DFT results

[optB88-vdW] Ga2AlAsSb2 (P3m1, trigonal): theoretical band gap Eg = 0.00 eV
[DFT-PBEsol] ordered Ba1.5Sr0.5CdS3 (Cm, monoclinic): theoretical band gap Eg = 2.08 eV
[DFT (LDA)] InMnSn (P4/nmm, tetragonal): electronic density of states near the Fermi level (within about 0.2 eV) = 0.722 states/eV per atom, maximum spin magnetic moment on a single atom = 3.159 μ_B
[N12] Be2HgZnTe4 (Pmm2): lowest Γ-point phonon frequency excluding acoustic modes (imaginary reported as negative) = 35.40 cm⁻¹
[HSE06+D3(BJ)] ScSbSe3 (P21/m), +1% uniaxial strain along [100]: theoretical band gap Eg = 0.99 eV
[DFT-r2SCAN] NaAlZrO4 (I-4): lowest Γ-point phonon frequency excluding acoustic modes (imaginary reported as negative) = 134.8 cm⁻¹
[optB88-vdW] Hf3Se4Te2 (P3m1, trigonal): volume = 27.3 Å³/atom
[DFT-PBEsol] CaIn2Te4 (Cccm, orthorhombic): hole eff. mass (directional harmonic avg.) = 0.392 mₑ, VRH shear modulus G = 14.00 GPa, Hill Young's modulus EH = 36.07 GPa, polycrystalline Poisson's ratio ν (Hill average) = 0.288, polycrystalline longitudinal sound velocity = 2.892 km s⁻¹